Computed values

Within BEEF-vdW, La4O (space group Pm-3m, cubic) is found to have a density of states within about 0.4 eV of the Fermi level of 1.256 states/eV per atom, a shear modulus (Hill average) of 24.67 GPa, a Young's modulus (Hill average) of 62.86 GPa, an elastic constant C11 of 66.87 GPa, an elastic constant C12 of 36.07 GPa and an elastic constant C44 of 33.84 GPa.
Ta2GeSi3 (space group P4/nmm) was studied in WC, where its density of states within about 0.4 eV of the Fermi level equals 0.285 states/eV per atom.
Fe3Pt2Pd (space group P4/mmm, tetragonal) was studied in PBEsol+SOC, where its density of states within about 0.4 eV of the Fermi level equals 0.817 states/eV per atom, its largest spin moment on one atom equals 2.941 μB and its largest orbital moment on one atom, in size equals 0.069 μB.
Within LDA, V5In (space group Cmmm, orthorhombic) is found to have a density of states within about 0.4 eV of the Fermi level of 0.993 states/eV per atom.